Co7Ni (Pmm2)
functional: DFT-r2SCAN
formation energy per atom: -0.01 eV/atom

HfV3O8 (Pmmm), +3% biaxial strain in the (001) plane
functional: DFT-PBEsol
computed band gap E_g: 0.00 eV